Computed values

InAs, Mg incorporated on the In sublattice, 1 out of 16 | SevenNet-0 (machine-learned potential) | substitutional energy -0.83 eV
GaN, C incorporated on the N sublattice, 1-in-18 doping, with -0.75% equibiaxial strain parallel to (0001) | DFT (PBEsol) | substitutional energy 3.74 eV
ordered W0.5Mo0.5S2 (space group R3m, No. 160), P incorporated on the S sublattice (site 4 of 4), 1 out of 16 | vdW-DF-cx (remark: doubtful: it includes the strain energy of another functional's geometry) | substitutional energy 2.00 eV
Cu6NiPt (space group P4/mmm, No. 123), Ga incorporated on the Ni sublattice, 1 out of 4 | r2SCAN meta-GGA (remark: doubtful: it includes the strain energy of another functional's geometry) | substitutional energy -0.86 eV
ordered Mg0.5Hg0.5S (space group R3m, No. 160), P incorporated on the S sublattice (next to 1 Hg and 3 Mg), 1 out of 14 | DFT (PBE) | substitutional energy 2.70 eV
Al3Ga2InN6 (space group P3m1, No. 156), Fe incorporated on the Ga sublattice (site 1 of 2), 1 out of 6 | MACE-MPA-0 (machine-learned potential) | substitutional energy 2.11 eV
SnLiSc (space group F-43m, No. 216), Zn incorporated on the Li sublattice, 1 out of 8 | PET-OMAD-S (machine-learned potential) | substitutional energy -0.27 eV
Sn2CuAuNi4 (space group R-3m, No. 166), Fe incorporated on the Ni sublattice (next to 3 Au, 1 Cu, 6 Ni and 4 Sn), 1 out of 16 | DFT (PBEsol) | substitutional energy 0.74 eV
Ag3Sb (space group Pmm2, No. 25), Mg incorporated on the Ag sublattice (site 3 of 3), 1 out of 24 | DFT-LDA | substitutional energy -0.70 eV
W2MoSi6 (space group C2/m), As substituting for Si (next to 3 Mo, 5 Si and 2 W), 1 in 18 | DFT (PBE) | substitutional energy 1.18 eV
HfSiC2 (space group P3m1, No. 156), Ga incorporated on the Si sublattice (site 1 of 2), 1 out of 18 | r2SCAN+rVV10 | substitutional energy 1.84 eV
rock-salt ZrN (space group Fm-3m, No. 225), F incorporated on the N sublattice, 1 out of 16 | PET-MAD-S 1.6 (machine-learned potential) | substitutional energy 0.01 eV